First-principles data

compound, symmetry, theory, formation energy [eV/atom]
ZrZn3, Pm-3m, PBEsol, -0.27
InAlPAs, "Pmm2, #25", PBE, -0.40